Simulation summary

Compound & Symmetry & Theory & E$_{form}$ [eV/atom] \\
\hline
LaCo$_{2}$SnN & Cmcm & r2SCAN & -0.51 \\